Calculated properties

## Ba0.214Sr1.786In2O5 (Ima2), disordered solid solution
HSE results
theoretical band gap: 2.3 eV